* Cs2Ba2AsSb (P4mm): HSE06 me* 0.28 m₀
* C4H10N2S4 (P21/c), [010]–[001] shear strain: +3%: r²SCAN+D4 me* 1.32 m₀
* SnH3BCl5NSi (P21/m): r²SCAN+D3(BJ) me* 2.24 m₀
* C18H16N4O2 (P-1), pressure: 4 GPa: r²SCAN+D3(BJ) (remark: doubtful) me* 4.16 m₀
* H8P2ClF (F-43m): vdW-DF3-opt1 me* 0.76 m₀
* Pb2OF2 (P42/nmc), in the Sn2OF2 lattice: PBEsol me* 0.44 m₀
* C7H6N4Se (P-1): TASK (remark: doubtful) me* 5.19 m₀
* Rb2TaNbO6 (Imm2): TASK me* 0.61 m₀
* Sr2OTe (P4/nmm), pressure: 8 GPa: r2SCAN me* 0.32 m₀
* Pb2Mg6Se4Te3S (Fmm2), -1% biaxial strain in the (001) plane: r2SCAN me* 0.40 m₀
* TaF5 (P4/n): r2SCAN me* 2.36 m₀
* CaY2ZrO6 (R3), [0001]–[11-20] shear strain: +2.25%: PBEsol me* 0.66 m₀